We ran DFT-PBEsol on a (10-10) slab of Mg2RhAl3 intermetallic [P6_3/mmc] (13.6 Å film) and found that its surface energy σ is 1.02 J m⁻². We ran DFT-HSE06 on the (110) surface of La3GaO [P4/mmm] (8.0 Å film) (remark: doubtful: it includes the strain energy of another functional's geometry) and found that its surface energy σ is 0.60 J m⁻².